Relaxed structures from a DFT study of the reaction Si-H* + TaCl5 → Si-Cl* + TaHCl4 (ligand's swap with surface hydrogen) on Si(100)-(2×1), with one H on each dimer atom

They can include metastable forms, forms that only their symmetry keeps from distorting, and reference structures, such as a clean host or a free molecule. Many lattices were held, and may come from another functional. Learned potentials proposed many of the starting structures, and made any amorphous part.

A slab (5 Cl, 24 H, 56 Si and 1 Ta atoms), relaxed in r2SCAN+rVV10 with the first 32 atoms held:
86
Lattice="10.8715 0 0 0 10.8715 0 0 0 27.5" pbc="T T F"
H 0.806 0.806 6.006
H 6.239 0.804 6
H 1.912 1.912 6.006
H 7.35 1.914 6
H 3.524 3.524 6.006
H 8.957 3.522 6
H 4.63 4.63 6.006
H 10.068 4.632 6
H 0.804 6.239 6
H 6.242 6.242 6.006
H 7.348 7.348 6.006
H 1.914 7.35 6
H 3.522 8.957 6
H 8.959 8.959 6.006
H 4.632 10.068 6
H 10.066 10.066 6.006
Si 0 0 6.928
Si 5.436 0 6.928
Si 2.718 2.718 6.928
Si 8.154 2.718 6.928
Si 0 5.436 6.928
Si 5.436 5.436 6.928
Si 2.718 8.154 6.928
Si 8.154 8.154 6.928
Si 4.077 1.359 8.287
Si 9.513 1.359 8.287
Si 1.359 4.077 8.287
Si 6.795 4.077 8.287
Si 4.077 6.795 8.287
Si 9.513 6.795 8.287
Si 1.359 9.513 8.287
Si 6.795 9.513 8.287
Si 8.13 0.024 9.644
Si 5.46 2.694 9.642
Si 10.847 2.742 9.643
Si 8.177 5.412 9.638
Si 2.696 5.459 9.644
Si 0.024 8.13 9.644
Si 5.412 8.178 9.642
Si 2.74 10.85 9.639
Si 1.362 1.361 10.913
Si 4.08 4.075 10.915
Si 6.793 6.789 10.909
Si 9.513 9.513 10.918
Si 6.796 1.361 11.085
Si 9.509 4.078 11.079
Si 1.359 6.796 11.084
Si 4.074 9.517 11.077
Si 0.008 0 12.23
Si 2.722 2.715 12.229
Si 5.44 5.432 12.231
Si 8.155 8.143 12.223
Si 5.425 0.009 12.481
Si 8.146 2.729 12.486
Si 10.87 5.431 12.479
Si 2.724 8.157 12.48
Si 9.609 1.316 13.715
Si 3.999 1.442 13.735
Si 1.437 3.999 13.712
Si 6.714 4.157 13.737
Si 4.158 6.72 13.714
Si 9.432 6.859 13.721
Si 6.839 9.416 13.702
Si 1.296 9.595 13.724
Si 8.7 10.321 14.795
Si 3.217 4.939 14.929
Si 10.393 8.632 14.933
Si 2.215 0.509 14.958
Si 0.524 2.221 14.958
Si 4.917 3.239 14.95
Si 7.647 5.943 14.957
Si 5.938 7.636 14.955
H 8.26 10.712 16.196
H 2.591 0.127 16.349
H 0.152 2.632 16.339
H 2.832 5.323 16.319
H 8.031 5.571 16.349
H 5.541 8.018 16.337
H 10.723 8.295 16.346
H 5.264 2.889 16.354
Cl 8.085 2.385 17.283
Cl 5.79 0.108 17.394
Cl 10.308 0.183 18.113
Ta 7.985 0.229 18.155
Cl 8.012 8.78 18.219
Cl 7.631 0.701 20.33

A slab (5 Cl, 24 H, 56 Si and 1 Ta atoms), relaxed in r2SCAN+rVV10 with the first 32 atoms held:
86
Lattice="10.8715 0 0 0 10.8715 0 0 0 27.5" pbc="T T F"
H 0.806 0.806 6.006
H 6.239 0.804 6
H 1.912 1.912 6.006
H 7.35 1.914 6
H 3.524 3.524 6.006
H 8.957 3.522 6
H 4.63 4.63 6.006
H 10.068 4.632 6
H 0.804 6.239 6
H 6.242 6.242 6.006
H 7.348 7.348 6.006
H 1.914 7.35 6
H 3.522 8.957 6
H 8.959 8.959 6.006
H 4.632 10.068 6
H 10.066 10.066 6.006
Si 0 0 6.928
Si 5.436 0 6.928
Si 2.718 2.718 6.928
Si 8.154 2.718 6.928
Si 0 5.436 6.928
Si 5.436 5.436 6.928
Si 2.718 8.154 6.928
Si 8.154 8.154 6.928
Si 4.077 1.359 8.287
Si 9.513 1.359 8.287
Si 1.359 4.077 8.287
Si 6.795 4.077 8.287
Si 4.077 6.795 8.287
Si 9.513 6.795 8.287
Si 1.359 9.513 8.287
Si 6.795 9.513 8.287
Si 8.127 0.022 9.643
Si 5.46 2.687 9.638
Si 10.848 2.743 9.641
Si 8.175 5.425 9.645
Si 2.694 5.458 9.641
Si 0.017 8.129 9.642
Si 5.416 8.178 9.646
Si 2.748 10.848 9.638
Si 1.371 1.362 10.903
Si 4.078 4.067 10.904
Si 6.8 6.81 10.932
Si 9.502 9.508 10.918
Si 6.789 1.351 11.085
Si 9.509 4.083 11.075
Si 1.355 6.795 11.077
Si 4.082 9.515 11.084
Si 2.722 2.716 12.23
Si 5.443 5.417 12.209
Si 0.02 10.86 12.199
Si 8.145 8.178 12.276
Si 5.429 0.003 12.506
Si 8.147 2.722 12.464
Si 10.869 5.437 12.48
Si 2.721 8.15 12.468
Si 9.61 1.293 13.659
Si 3.993 1.439 13.741
Si 1.434 4 13.714
Si 6.715 4.145 13.719
Si 4.148 6.692 13.676
Si 9.435 6.864 13.735
Si 1.293 9.588 13.708
Si 6.83 9.442 13.804
Si 2.191 0.51 14.942
Si 0.497 2.214 14.921
Si 3.223 4.93 14.928
Si 7.644 5.926 14.946
Si 5.909 7.589 14.943
Si 10.397 8.641 14.94
Si 8.724 10.367 14.879
Si 4.927 3.229 14.95
H 2.522 0.13 16.343
H 0.094 2.593 16.305
H 5.307 2.873 16.347
H 2.847 5.337 16.314
H 8.018 5.55 16.341
H 5.405 7.829 16.318
H 10.76 8.322 16.349
Cl 8.565 0.36 16.838
H 7.387 8.942 16.84
Cl 5.316 10.581 17.181
Ta 7.003 9.573 18.421
Cl 8.915 8.381 18.88
Cl 5.613 8.15 19.492
Cl 7.465 0.503 19.774

A slab (5 Cl, 24 H, 56 Si and 1 Ta atoms), relaxed in r2SCAN+rVV10 with the first 32 atoms held:
86
Lattice="10.8715 0 0 0 10.8715 0 0 0 27.5" pbc="T T F"
H 0.806 0.806 6.005
H 6.239 0.804 6
H 1.912 1.912 6.005
H 7.35 1.914 6
H 3.524 3.524 6.005
H 8.957 3.522 6
H 4.63 4.63 6.005
H 10.068 4.632 6
H 0.804 6.239 6
H 6.242 6.242 6.005
H 7.348 7.348 6.005
H 1.914 7.35 6
H 3.522 8.957 6
H 8.959 8.959 6.005
H 4.632 10.068 6
H 10.066 10.066 6.005
Si 0 0 6.928
Si 5.436 0 6.928
Si 2.718 2.718 6.928
Si 8.154 2.718 6.928
Si 0 5.436 6.928
Si 5.436 5.436 6.928
Si 2.718 8.154 6.928
Si 8.154 8.154 6.928
Si 4.077 1.359 8.287
Si 9.513 1.359 8.287
Si 1.359 4.077 8.287
Si 6.795 4.077 8.287
Si 4.077 6.795 8.287
Si 9.513 6.795 8.287
Si 1.359 9.513 8.287
Si 6.795 9.513 8.287
Si 8.13 0.024 9.644
Si 5.459 2.694 9.642
Si 10.847 2.741 9.642
Si 8.177 5.412 9.638
Si 2.696 5.458 9.644
Si 0.023 8.13 9.643
Si 5.412 8.178 9.641
Si 2.741 10.848 9.638
Si 1.363 1.361 10.911
Si 4.079 4.074 10.916
Si 6.792 6.79 10.909
Si 9.512 9.513 10.917
Si 6.795 1.36 11.084
Si 9.509 4.077 11.078
Si 1.359 6.795 11.082
Si 4.076 9.516 11.078
Si 0.008 0.001 12.227
Si 2.722 2.714 12.23
Si 5.441 5.431 12.23
Si 8.153 8.144 12.224
Si 5.426 0.009 12.482
Si 8.144 2.728 12.484
Si 10.869 5.43 12.476
Si 2.723 8.156 12.478
Si 9.608 1.315 13.71
Si 3.998 1.44 13.737
Si 1.434 3.998 13.711
Si 6.713 4.156 13.738
Si 4.157 6.72 13.711
Si 9.431 6.858 13.719
Si 6.839 9.416 13.706
Si 1.295 9.594 13.721
Si 8.701 10.322 14.793
Si 3.214 4.941 14.927
Si 10.392 8.632 14.929
Si 2.212 0.507 14.957
Si 0.521 2.219 14.955
Si 4.913 3.241 14.951
Si 7.647 5.942 14.956
Si 5.936 7.635 14.955
H 8.285 10.724 16.196
H 2.584 0.123 16.348
H 0.145 2.622 16.337
H 2.831 5.324 16.317
H 8.031 5.572 16.348
H 5.534 8.015 16.337
H 10.719 8.303 16.344
H 5.256 2.898 16.357
Cl 5.762 0.127 17.293
Cl 8.063 2.405 17.253
Ta 7.926 0.257 18.138
Cl 10.248 0.206 18.178
Cl 7.95 8.808 18.221
Cl 7.481 0.745 20.292

A slab (5 Cl, 24 H, 56 Si and 1 Ta atoms), relaxed in r2SCAN+rVV10 with the first 32 atoms held:
86
Lattice="10.8715 0 0 0 10.8715 0 0 0 27.5" pbc="T T F"
H 0.806 0.806 6.005
H 6.239 0.804 6
H 1.912 1.912 6.005
H 7.35 1.914 6
H 3.524 3.524 6.005
H 8.957 3.522 6
H 4.63 4.63 6.005
H 10.068 4.632 6
H 0.804 6.239 6
H 6.242 6.242 6.005
H 7.348 7.348 6.005
H 1.914 7.35 6
H 3.522 8.957 6
H 8.959 8.959 6.005
H 4.632 10.068 6
H 10.066 10.066 6.005
Si 0 0 6.928
Si 5.436 0 6.928
Si 2.718 2.718 6.928
Si 8.154 2.718 6.928
Si 0 5.436 6.928
Si 5.436 5.436 6.928
Si 2.718 8.154 6.928
Si 8.154 8.154 6.928
Si 4.077 1.359 8.287
Si 9.513 1.359 8.287
Si 1.359 4.077 8.287
Si 6.795 4.077 8.287
Si 4.077 6.795 8.287
Si 9.513 6.795 8.287
Si 1.359 9.513 8.287
Si 6.795 9.513 8.287
Si 8.131 0.022 9.641
Si 5.46 2.694 9.64
Si 10.849 2.742 9.641
Si 8.177 5.412 9.64
Si 2.695 5.459 9.641
Si 0.023 8.129 9.642
Si 5.413 8.177 9.64
Si 2.742 10.847 9.641
Si 1.359 1.357 10.911
Si 4.077 4.076 10.914
Si 6.795 6.794 10.909
Si 9.511 9.511 10.913
Si 6.795 1.358 11.08
Si 9.513 4.076 11.079
Si 1.359 6.795 11.081
Si 4.076 9.51 11.08
Si 0 0 12.224
Si 2.717 2.716 12.225
Si 5.438 5.436 12.224
Si 8.152 8.15 12.225
Si 8.154 2.718 12.478
Si 0 5.434 12.481
Si 2.718 8.152 12.482
Si 5.435 10.869 12.477
Si 9.591 1.282 13.714
Si 4 1.43 13.714
Si 1.437 3.999 13.719
Si 6.721 4.155 13.713
Si 4.155 6.716 13.719
Si 9.434 6.869 13.72
Si 6.869 9.432 13.716
Si 1.279 9.588 13.718
Si 2.21 0.505 14.936
Si 0.508 2.208 14.935
Si 4.931 3.222 14.924
Si 3.229 4.925 14.937
Si 7.645 5.94 14.939
Si 5.943 7.644 14.939
Si 10.36 8.663 14.936
Si 8.657 10.365 14.924
H 2.581 0.125 16.331
H 0.135 2.583 16.331
H 5.316 2.842 16.311
H 2.859 5.297 16.335
H 8.02 5.562 16.334
H 5.565 8.018 16.333
H 10.733 8.296 16.334
H 8.275 10.746 16.31
Cl 5.389 0.023 17.972
Cl 8.244 2.646 18.015
Ta 6.811 1.322 19.165
Cl 5.244 3.031 19.215
Cl 8.376 10.482 19.204
Cl 6.8 1.301 21.437

A slab (5 Cl, 24 H, 56 Si and 1 Ta atoms), relaxed in r2SCAN+rVV10 with the first 32 atoms held:
86
Lattice="10.8715 0 0 0 10.8715 0 0 0 27.5" pbc="T T F"
H 0.806 0.806 6.006
H 6.239 0.804 6
H 1.912 1.912 6.006
H 7.35 1.914 6
H 3.524 3.524 6.006
H 8.957 3.522 6
H 4.63 4.63 6.006
H 10.068 4.632 6
H 0.804 6.239 6
H 6.242 6.242 6.006
H 7.348 7.348 6.006
H 1.914 7.35 6
H 3.522 8.957 6
H 8.959 8.959 6.006
H 4.632 10.068 6
H 10.066 10.066 6.006
Si 0 0 6.928
Si 5.436 0 6.928
Si 2.718 2.718 6.928
Si 8.154 2.718 6.928
Si 0 5.436 6.928
Si 5.436 5.436 6.928
Si 2.718 8.154 6.928
Si 8.154 8.154 6.928
Si 4.077 1.359 8.287
Si 9.513 1.359 8.287
Si 1.359 4.077 8.287
Si 6.795 4.077 8.287
Si 4.077 6.795 8.287
Si 9.513 6.795 8.287
Si 1.359 9.513 8.287
Si 6.795 9.513 8.287
Si 8.131 0.023 9.644
Si 5.46 2.694 9.642
Si 10.848 2.741 9.642
Si 8.177 5.412 9.639
Si 2.696 5.458 9.644
Si 0.023 8.13 9.644
Si 5.413 8.179 9.642
Si 2.741 10.848 9.639
Si 1.364 1.36 10.912
Si 4.079 4.074 10.917
Si 6.793 6.79 10.911
Si 9.512 9.513 10.919
Si 6.795 1.359 11.085
Si 9.509 4.077 11.078
Si 1.36 6.796 11.083
Si 4.077 9.516 11.079
Si 0.01 -0.001 12.229
Si 2.723 2.713 12.232
Si 5.441 5.431 12.231
Si 8.153 8.144 12.227
Si 5.426 0.009 12.484
Si 8.145 2.728 12.484
Si 10.87 5.43 12.478
Si 2.723 8.156 12.48
Si 9.609 1.314 13.71
Si 4 1.44 13.739
Si 1.434 3.997 13.714
Si 6.714 4.156 13.738
Si 4.157 6.719 13.713
Si 9.432 6.857 13.722
Si 6.838 9.416 13.71
Si 1.296 9.594 13.723
Si 8.701 10.324 14.795
Si 3.216 4.938 14.93
Si 10.392 8.633 14.932
Si 2.213 0.507 14.96
Si 0.52 2.217 14.958
Si 4.916 3.238 14.954
Si 7.647 5.941 14.959
Si 5.936 7.633 14.958
H 8.288 10.739 16.196
H 0.14 2.619 16.34
H 2.833 5.322 16.32
H 5.531 8.011 16.34
H 10.723 8.303 16.346
H 2.585 0.122 16.351
H 5.264 2.89 16.358
H 8.031 5.568 16.35
Cl 5.776 0.094 17.332
Cl 8.064 2.383 17.323
Ta 7.95 0.211 18.153
Cl 10.272 0.176 18.167
Cl 7.987 8.76 18.173
Cl 7.533 0.642 20.325

A free molecule (4 Cl, 1 H and 1 Ta atoms), relaxed in r2SCAN+rVV10:
6
pbc="F F F"
H 0.558 -0.376 -1.509
Ta -0.025 0.016 0.065
Cl 0.616 1.956 1.034
Cl -1.414 -1.426 1.116
Cl -1.637 0.956 -1.268
Cl 1.901 -1.127 0.561
